According to PBEsol on r2SCAN geometries, vacancy-mediated Zr diffusion in tantalum disilicide (space group P6₂22) (on the Ta sublattice, in a pair with one Ta vacancy) (remark: not checked against measurements; an upper bound; activation energies built on it missed their lab check) has a migration barrier (along [001]) of 5.66 eV, a upper bound on the migration barrier (in all three dimensions) of 5.70 eV and a top of the highest hop in which the guest moves (above the lowest guest-vacancy pair) of 4.69 eV.

At the PBEsol on r2SCAN geometries level, vacancy-mediated In diffusion in AlSc (space group Pm3̄m) (on the Al sublattice, in a pair with one Al vacancy) (remark: not checked against measurements; an upper bound; activation energies built on it missed their lab check) shows a migration barrier (in all three dimensions) of 2.57 eV and a top of the highest hop in which the guest moves (above the lowest guest-vacancy pair) of 2.48 eV.

According to RPBE, diffusion of the interstitial H along the Σ7 (21-30) twin boundary in WC-type TaN (remark: not checked against measurements) has a migration barrier (along [0001]) of 0.43 eV, a migration barrier (along [4-510]) of 2.08 eV, a migration barrier in the easiest direction minus the bulk's of -1.46 eV and a migration barrier in the easiest direction minus the bulk's, plus the segregation energy of -2.76 eV.

At the PBEsol level, substitutional Nb–V_Al pair diffusion along the Σ3 (112)[11̄0] symmetric tilt grain boundary in CsCl-type IrAl (remark: not checked against measurements) shows a migration barrier (along [11-1]) of 4.02 eV.

At the RPBE on r2SCAN geometries level, vacancy-mediated Hf diffusion in tungsten monocarbide (space group P6̄m2) (on the W sublattice, in a pair with one W vacancy) (remark: not checked against measurements; activation energies built on it missed their lab check) shows a migration barrier (within the (001) plane) of 3.79 eV, a upper bound on the migration barrier (in all three dimensions) of 3.86 eV and a top of the highest hop in which the guest moves (above the lowest guest-vacancy pair) of 2.13 eV.

According to RPBE on r2SCAN geometries, V migration by the vacancy mechanism in NbSi2 (space group P6222) (on Nb's site, paired with a vacancy of Nb) (remark: not checked against measurements; an upper bound; activation energies built on it missed their lab check) has a migration barrier (along [001]) of 4.70 eV, a upper bound on the migration barrier (in all three dimensions) of 4.80 eV and a top of the highest hop in which the guest moves (above the lowest guest-vacancy pair) of 4.18 eV.

At the r²SCAN level, vacancy-mediated Ti diffusion in gold (space group Fm3̄m) (on the Au sublattice, in a pair with one Au vacancy) (remark: not checked against measurements; sensitive to the numerical settings) shows a migration barrier (in all three dimensions) of 1.02 eV and a top of the highest hop in which the guest moves (above the lowest guest-vacancy pair) of 1.02 eV.

At the RPBE on r2SCAN geometries level, vacancy-mediated Os diffusion in zirconium disilicide (space group Cmcm) (substitutional on the Zr site, bound to V_Zr, lattice parameters c < a < b) (remark: not checked against measurements; an upper bound; activation energies built on it missed their lab check) shows a migration barrier (within the (010) plane) of 3.40 eV and a top of the highest hop in which the guest moves (above the lowest guest-vacancy pair) of 2.10 eV.

According to RPBE on r2SCAN geometries, vacancy-mediated Sn diffusion in titanium diboride (space group P6/mmm) (on the Ti sublattice, in a pair with one Ti vacancy) (remark: not checked against measurements; an upper bound; activation energies built on it missed their lab check) has a migration barrier (within the (001) plane) of 5.48 eV, a upper bound on the migration barrier (in all three dimensions) of 8.51 eV and a top of the highest hop in which the guest moves (above the lowest guest-vacancy pair) of 1.13 eV.

At the PBEsol on r2SCAN geometries level, interstitial Os diffusion in Ta₄N₅ (space group I4/m) (remark: not checked against measurements) shows a migration barrier (along [001]) of 4.40 eV, a upper bound on the migration barrier (in all three dimensions) of 4.71 eV and a solution energy at the highest saddle (against bulk Os) of 8.91 eV.

According to r²SCAN, Y migration by the vacancy mechanism in RuTi (space group Pm-3m) (on Ti's site, paired with a vacancy of Ti) (remark: not checked against measurements; an upper bound; activation energies built on it missed their lab check) has a migration barrier (in all three dimensions) of 2.66 eV and a top of the highest hop in which the guest moves (above the lowest guest-vacancy pair) of 1.70 eV.

At the RPBE level, the Ta–vacancy pair moving on the Ni sublattice in fcc nickel (path: the lowest for long-range travel) shows a migration barrier of 0.99 eV.

According to optB86b-vdW on r2SCAN geometries, vacancy-mediated Ga diffusion in molybdenum monocarbide (space group P6̄m2) (on the Mo sublattice, in a pair with one Mo vacancy) (remark: not checked against measurements; activation energies built on it missed their lab check) has a migration barrier (within the (001) plane) of 3.08 eV, a upper bound on the migration barrier (in all three dimensions) of 3.76 eV and a top of the highest hop in which the guest moves (above the lowest guest-vacancy pair) of 1.11 eV.

At the r²SCAN level, vacancy-mediated Ga diffusion in TaTiN₂ (space group I4₁/amd) (atomically ordered alloy, impurity substituting for nitrogen and paired with a vacant nitrogen site) (remark: not checked against measurements; activation energies built on it missed their lab check) shows a migration barrier (within the (001) plane) of 2.72 eV, a upper bound on the migration barrier (in all three dimensions) of 2.83 eV and a top of the highest hop in which the guest moves (above the lowest guest-vacancy pair) of 2.39 eV.

At the optB86b-vdW on r2SCAN geometries level, vacancy-mediated Os diffusion in niobium metal (space group Im3̄m) (on the Nb sublattice, in a pair with one Nb vacancy) (remark: not checked against measurements) shows a migration barrier (in all three dimensions) of 1.98 eV, a top of the highest hop in which the guest moves (above the lowest guest-vacancy pair) of 1.98 eV and a solute-vacancy binding energy (positive if they attract) of 0.21 eV.

According to r²SCAN, interstitial Au diffusion in molybdenum monophosphide (space group P6̄m2) (remark: not checked against measurements) has a migration barrier (within the (001) plane) of 1.18 eV, a migration barrier (in all three dimensions) of 1.99 eV, a solution energy at the highest saddle (against bulk Au) of 8.53 eV, an energy of the true interstitial above the lowest form, where it takes a host atom's site of 0.30 eV and a migration barrier as a true interstitial, never resting on a host atom's site of 1.69 eV.